First-principles data

Q: What does PBEsol ΔSCF on r2SCAN+rVV10 geometries give for a P atom (bonded to 4 O) of intact adsorbed PO(OMe)3 on clean Cu(111) (1.14 nm⁻² coverage) (remark: its lab check passed, but had no case like this; the hole is probably overscreened in this small cell)?
A: The P 2p3/2 core-level binding energy (CLBE, Fermi-level reference, aligned to one measured peak) is 134.40 eV.